Formula  System  Functional  Remark  Result
P63/mmc Ru(0001)/P-3m1 La2O2Se(0001) interface  -  r2SCAN+rVV10  this method failed a lab check: work of separation  work per unit area to separate the interface into two free surfaces 1.39 J m-2
P-6m2 WN(0001) on I41/amd SrCu2O2(100)  -  r2SCAN+rVV10 with HSE06 band edges  this method failed a lab check: a barrier's change between two metals on one substrate  electron injection barrier 1.88 eV; hole injection barrier 1.22 eV
a-HfO2 covered by crystalline Ir, with 7 interfacial O atoms per nm²  -  r²SCAN  a learned potential made the glass  vacuum work function of the separated metal slab 6.470 eV; unrelaxed W_sep 1.461 J m-2
film of 4H SiC(10-10) on Fmmm Cs2P3(001)  -  r2SCAN+rVV10 with HSE06 band edges  -  VBO (SiC relative to Cs2P3) -1.74 eV; CBO (SiC relative to Cs2P3) 0.01 eV
Ta2Co on diamond(111)  -  r2SCAN with HSE06 band edges  this method failed its lab check  electron injection barrier 4.02 eV; hole injection barrier 1.28 eV
C2/c Nb2O5(100) on R-3 CaPdF6(01-12)  -  r2SCAN+rVV10  -  work per unit area to separate the interface into two free surfaces 0.94 J m-2; shortest film–substrate distance 2.18 Å; dipole potential step across the interface -0.25 eV
R-3m CuInO2(01-12) on F-43m InAs(110)  -  r2SCAN+rVV10 with HSE06 band edges  -  VBO (CuInO2 relative to InAs) -0.80 eV; CBO (CuInO2 relative to InAs) 0.60 eV
interface of La0.5Y0.5ScO3 with Ba0.5Sr0.5Zr0.5Ge0.5O3, strained to La0.5Y0.5ScO3 (001)  -  a dielectric-dependent hybrid with spin–orbit coupling  this method failed a lab check: barrier for electrons  CBO (Ba0.5Sr0.5Zr0.5Ge0.5O3 relative to La0.5Y0.5ScO3) -0.315 eV
IrGa in contact with 6H-SiC(000-1)  -  r2SCAN with HSE06 band edges  this method failed its lab check  electron injection barrier 1.33 eV; hole injection barrier 1.58 eV
P-6m2 MoC(10-11) on P-3m1 BaMg2Sb2(10-11)  -  r2SCAN+rVV10  -  shortest film–substrate distance 2.35 Å; dipole potential step across the interface 1.01 eV
bismuth substituted for arsenic at the interface of AlAs grown on GaAs(001)  areal density 1.56 × 10¹⁴ cm⁻²  HSE06  -  E_seg (relative to bulk GaAs) 0.00 eV; E_seg (relative to bulk AlAs) -0.33 eV; energy of partitioning from GaAs into AlAs 0.33 eV; shift of the VBO and CBO (AlAs − GaAs) 0.00 eV
V2B3 in contact with Cd2SeTe(001)  -  r2SCAN with HSE06 band edges  this method failed its lab check  electron injection barrier -0.34 eV; hole injection barrier 1.44 eV
P4/mmm NbIr(101)/R-3c Fe2O3(0001) interface  -  r2SCAN+rVV10  this method failed a lab check: work of separation  work per unit area to separate the interface into two free surfaces 3.05 J m-2
R-3m YOF(0001)/Cmcm InVO4(010) interface  -  r2SCAN+rVV10  -  work per unit area to separate the interface into two free surfaces 0.92 J m-2; shortest film–substrate distance 2.02 Å; dipole potential step across the interface -1.03 eV
a-HfO2 covered by Sb3La  -  r²SCAN  a learned potential made the glass; this method failed a lab check: effective work function on HfO₂  effective gate work function φ_m,eff 3.752 eV
GaAs0.75P0.25/Al0.0625Ga0.9375As on GaAs0.8125Sb0.1875(001)  -  HSE06 with spin–orbit coupling  -  CBO (Al0.0625Ga0.9375As relative to GaAs0.75P0.25) -0.097 eV; VBO (GaAs0.75P0.25 relative to Al0.0625Ga0.9375As) -0.008 eV; calculated energy gap of GaAs0.75P0.25 1.270 eV; calculated energy gap of Al0.0625Ga0.9375As 1.165 eV
baddeleyite-type HfO2(111)–Pb(001) interface  -  r2SCAN+rVV10 with HSE06 band edges  -  electron injection barrier 1.49 eV
Mg2SiO4(100)–Ga(010) interface  -  r2SCAN+rVV10 with HSE06 band edges  -  electron injection barrier 3.03 eV
Ta2Co in contact with ZnO(000-1)  -  r²SCAN  -  interfacial energy per unit area (γ_int) -1.83 J m-2
Ti(0001) on TiAl-ended Ti3AlN(111) (antiperovskite structure)  -  r2SCAN+rVV10  this method failed its lab check  reversible work per unit area to separate the interface into two free surfaces 4.50 J m-2; min(W_sep, 2γ_metal) 4.50 J m-2
P42/nmc HfO2(001), distorted by relaxation, on Fm-3m HfN(100)  -  r2SCAN+rVV10  an idealized interface; this method failed its lab check  clamped-ion inverse interface capacitance -1.3 m²/F; additional equivalent oxide thickness (EOT) with clamped ions -0.4 Å
interface of PbSnO3 with PbZr0.25Hf0.75O3, strained to PbZr0.25Hf0.75O3 (001)  -  a dielectric-dependent hybrid with spin–orbit coupling  this method failed a lab check: barrier for electrons  CBO (PbZr0.25Hf0.75O3 relative to PbSnO3) 0.837 eV
I4/mcm Co2B(110) on P63mc InN(0001)A  -  r2SCAN+rVV10  this method failed a lab check: work of separation  work per unit area to separate the interface into two free surfaces 3.20 J m-2
Sr-terminated SrVO3(001)–CuPd(110) interface  -  r2SCAN+rVV10  -  reversible work per unit area to separate the interface into two free surfaces 1.30 J m-2; min(W_sep, 2γ_metal) 1.30 J m-2; Young–Dupré contact angle 109 deg; metal–substrate distance 2.93 Å